DFT results

At the r²SCAN+rVV10 level, Sc3ZrO (P4/mmm) shows a formation energy of -1.21 eV/atom.
According to r2SCAN, Ba$_{2}$MnTe$_{3}$ (barium manganese telluride) (Pnma) has a largest atomic moment of 4.32 μB, a magnetisation of 0.00 T and a lead of parallel spins over the best other order of -31 meV per magnetic atom.
According to r2SCAN, tetragonal TlInSe$_{2}$ (I4/mcm) has a density of 6.87 g/cm³, an energy above competing phases of -41 meV/atom and a cohesive energy of 3.06 eV/atom. Experimentally, it has a density of 7.18 g/cm³ (tetragonal, single crystal, 293 K).
According to r2SCAN, La2NiZn (Amm2) has a magnetic moment of 0.00 μB/atom.
According to anisotropic Eliashberg theory in r²SCAN, BaPd$_{2}$Ga intermetallic (Pmmn) has a superconducting temperature by anisotropic Eliashberg theory in r2SCAN of 0.0 K.
At the r²SCAN+rVV10 level, Ba$_{3}$OTe (Pm$\bar{3}$m) shows a formation energy of -1.81 eV/atom.
According to r²SCANh, BaSrTi2O6 (P4/mmm) has an electronic permittivity of 5.42, a lowest optical vibration at Γ of -168 cm⁻¹ and a highest vibration at Γ, with the longitudinal shift of 794 cm⁻¹. As measured, Ba0.5Sr0.5TiO3 (alloy, Pm-3m) has an electronic permittivity of 5.48 (298 K, square of refractive index, film deposited at 50% OMR, refractive index squared).
According to r2SCAN, LaPdSn$_{3}$ intermetallic (I4mm) has a magnetic moment of 0.00 μB/atom.
At the r2SCAN level, ZrO2 (P42/nmc) shows a lattice thermal conductivity along a at 300 K by the Boltzmann equation in r2SCAN of 6.02 W/(m K), a lattice thermal conductivity along b at 300 K by the Boltzmann equation in r2SCAN of 6.02 W/(m K), a lattice thermal conductivity along c at 300 K by the Boltzmann equation in r2SCAN of 4.38 W/(m K), a free path beyond which half of the heat is carried at 300 K by the Boltzmann equation in r2SCAN of 3.0 nm, a mean lattice thermal conductivity with one isotope of each element at 300 K by the Boltzmann equation in r2SCAN of 5.50 W/(m K) and a share of the heat-carrying phonons' scattering that is by four-phonon collisions at 300 K by the Boltzmann equation in r2SCAN of 13.0 %. When it is measured, the thermal conductivity is 2.5 W/(m K) (tetragonal, ceramic, 293 K, Y2O3-stabilised (Y-TZP)).
According to r²SCAN+U, Cu$_{2}$FeO$_{2}$(BO$_{3}$) (P2$_{1}$/c) has a density of 5.15 g/cm³ and an energy above competing phases of 19 meV/atom.
According to r²SCAN+rVV10, the (001) surface of Tl2HfSeS2 (P21/m) has a surface energy of 0.26 J/m2.
According to HSE06 with independent particles, at long wavelengths, Sc$_{2}$O$_{3}$ (scandium oxide) (R$\bar{3}$c) (wavelength: 589) has a long-wave refractive index by independent particles on HSE06's bands of 1.95 and a long-wave birefringence by independent particles on HSE06's bands of 0.051. As measured, Sc2O3 (Ia-3) has a refractive index of 1.88 (at 550 nm).
According to r²SCAN+U, Ni3SeO6 (R3) has a shear modulus of 91 GPa and a Young's modulus of 234 GPa.
At the DD-r²SCANH with spin-orbit coupling level, antifluorite K$_{2}$Te shows an excess of the least direct gap over the band gap by DD-r2SCANH of 0.06 eV.
According to the Boltzmann equation for a metal (on r²SCAN's electron-phonon coupling, with PBEsol's spin-orbit correction), NaAuGe (sodium gold germanide) (Pnma) (spin-orbit: if heavy) has a phonon-limited resistivity at 300 K in r2SCAN, with any correction for spin-orbit coupling of 27.23 μΩ cm, a phonon-limited resistivity at 300 K along the best direction in r2SCAN, with any correction for spin-orbit coupling of 20.15 μΩ cm, a ratio of the highest to the lowest resistivity by direction in r2SCAN, with any correction for spin-orbit coupling of 2.17, a mean free path of electrons at 300 K in r2SCAN, with any correction for spin-orbit coupling of 9.0 nm, a Drude lifetime of the electrons at 300 K of 11.4 fs and a resistivity at 300 K of a square wire 8 nm wide in r2SCAN, with any correction for spin-orbit coupling of 39.2 μΩ cm.
At the strained cells' stresses (r²SCAN+rVV10) level, Sr$_{3}$TaSb$_{3}$O (Pnma) (temperature: 600, carriers: holes, doping: 19) shows a longitudinal modulus, as AMSET was given it of 58 GPa.
At the r2SCAN level, the (22$\bar{1}$) facet of Hf$_{4}$ZrC$_{4}$ (hafnium zirconium carbide) (P$\bar{1}$) shows a surface energy of 1.98 J/m2.
According to ensemble Monte Carlo (on r²SCAN's valleys corrected by HSE06), ordered Sr$_{0.25}$Ca$_{0.75}$O (Pm$\bar{3}$m) has an electron mobility along the field by Monte Carlo of 60 cm²/(V s), a mean energy of electrons at 300 kV/cm of 0.056 eV, a mean velocity of electrons over their first 50 nm at 300 kV/cm of 0.832 10⁷ cm/s and a drift velocity of electrons at 300 kV/cm of 0.85 10⁷ cm/s.
According to r2SCAN, Ti$_{2}$NbBi intermetallic (P4$_{2}$/mmc) has a largest atomic moment of 0.62 μB, a magnetisation of 0.27 T, a size of the spin polarisation at Fermi level of 37 % and a lead of parallel spins over the best other order of 14 meV per magnetic atom.
According to r2SCAN, ordered In$_{1.5}$Ga$_{0.5}$O$_{3}$(12$\bar{3}$2) surface (R$\bar{3}$) has a surface energy of 1.40 J/m2.
According to r2SCAN, Fe$_{5}$AlSi$_{4}$ (iron aluminum silicide) (P4/mmm) has a formation energy of -0.28 eV/atom.
According to r2SCAN, La2Bi4O9 (C2) has a computed Kane energy of the transition across the least direct gap of 0.07 eV.
According to Boltzmann equation in r²SCAN+U, Ca4Cu2O7 (P21/c) has a mean width of the phonons, as a share of their frequency, in r2SCAN+U at 300 K of 12.9 %.
According to r2SCAN, Sr$_{2}$Ir$_{2}$Zn intermetallic (Immm) has a computed band gap of 0.00 eV.